DFT results

At the r2SCAN+rVV10 level, the short-circuited TaN(111)/Pca2_1-Hf0.5Zr0.5O2(001)/TaN(111) heterostructure with each electrode terminated by its Ta plane (4 cation planes thick, ordered alloy, rock-salt TaN strained to fit the film, abrupt single-domain model, polarization counted from cubic fluorite, at the interface that the polarization points toward) (remark: not checked against measurements; an electrode reconstructed) shows a N_contacts/A for O(film)–Ta(electrode) of 10.1 per nm², a shortest O(film)–Ta(electrode) distance of 2.01 Å, an average contact length d_avg from oxygen in the film to tantalum in the electrode of 2.15 Å, a N_contacts/A for Zr(film)–Ta(electrode) of 16.4 per nm², a shortest Zr(film)–Ta(electrode) distance of 2.88 Å and an average contact length d_avg from zirconium in the film to tantalum in the electrode of 3.36 Å.
According to r2SCAN+rVV10, a capacitor at V = 0 (film: wurtzite ZnO (0001), both electrodes: TaN (111) with N termination) (8 cation planes thick, rock-salt TaN strained to fit the film, abrupt single-domain model, at the interface that the polarization points away from) (remark: not checked against measurements; an electrode reconstructed) has a N_contacts/A for O(film)–Ta(electrode) of 11.1 per nm², a shortest O(film)–Ta(electrode) distance of 2.22 Å, an average contact length d_avg from oxygen in the film to tantalum in the electrode of 2.22 Å, a N_contacts/A for Zn(film)–Ta(electrode) of 33.3 per nm², a shortest Zn(film)–Ta(electrode) distance of 3.43 Å and an average contact length d_avg from zinc in the film to tantalum in the electrode of 3.43 Å.
According to r2SCAN+rVV10, the short-circuited Ta/o-Hf0.5Zr0.5O2/Ta heterostructure (polar Pca2_1 phase, all layers (001)-oriented) (8 cation planes thick, ordered alloy, bcc Ta strained to fit the film, abrupt single-domain model, polarization counted from cubic fluorite, at the interface that the polarization points toward) (remark: not checked against measurements; the film reconstructed here) has a N_contacts/A for O(film)–Ta(electrode) of 13.3 per nm², a shortest O(film)–Ta(electrode) distance of 2.05 Å, an average contact length d_avg from oxygen in the film to tantalum in the electrode of 2.18 Å, a N_contacts/A for Zr(film)–Ta(electrode) of 17.0 per nm², a shortest Zr(film)–Ta(electrode) distance of 2.90 Å and an average contact length d_avg from zirconium in the film to tantalum in the electrode of 3.51 Å.